5-coordinated surface site of GaF$_{3}$ (01$\bar{1}$2), top Ga atom (originally bonded to 5 F) carrying 1 CH3 (the surface has 1 F fewer), surface unit cell of 2.01 nm² / r2SCAN+rVV10 (remark: a state may be metastable) / Bader charge q of the gallium atom 1.89 e / net Bader charge of all ligands -0.28 e / outward shift of the Ga atom 0.48 Å / shortest bond distance from the Ga atom to the surface 1.95 Å / CN of Ga to the surface (remaining bonds, excluding ligands) 5
fluorinated β-Ga2O3(010), with 11.6 F per nm², top Ga atom (originally bonded to 3 F and 2 O) carrying 1 CH3COO (the surface has 1 F fewer), 1.37 nm² cell / r2SCAN+rVV10 (remark: the surface is metastable, as it has a lower form) / Bader charge q of the gallium atom 2.12 e / net Bader charge of all ligands -0.60 e / outward shift of the Ga atom 0.17 Å / shortest bond distance from the Ga atom to the surface 1.91 Å / CN of Ga to the surface (remaining bonds, excluding ligands) 5